Computed values

With PBEsol on HSE06 geometries, we obtain for the N_{O}-Al_{Si} associate in low quartz (silicon dioxide) (charge 0, spin 1, about C1 symmetry, nucleus: O with 2 Si at 1.59 to 1.62 Å, 2.68 Å from the atom with the most spin) a ¹⁷O isotropic hyperfine coupling constant of 0.31 MHz, a ¹⁷O dipolar hyperfine coupling T (A∥ = a_iso + 2T) of -3.72 MHz, a ¹⁷O quadrupole coupling constant of -4.89 MHz and a site spin magnetisation (Voronoi-cell integration) of 0.050 electrons.
With r2SCAN on HSE06 geometries, we obtain for Ta on Hf's site in monoclinic HfO2 [P21/c] (charge 0, spin 1/2, about C1 symmetry, nucleus: O with 1 Ta at 2.15 Å and 3 Hf at 2.15 to 2.24 Å, 2.15 Å from the atom with the most spin) (remark: in a test radical the isotropic part was over 25% off the all-electron value) a ¹⁷O isotropic hyperfine coupling constant of -2.62 MHz and a ¹⁷O dipolar hyperfine coupling T (A∥ = a_iso + 2T) of -3.65 MHz.